First-principles data

rhombohedral MoZrCN (space group R3m, rhombohedral) | rSCAN (remark: doubtful: it includes the strain energy of another functional's geometry) | energy of formation: -0.88 eV/atom
AgAu5Ga2Bi2 (space group P3m1) | OFR2 (remark: doubtful: it includes the strain energy of another functional's geometry) | energy of formation: 0.01 eV/atom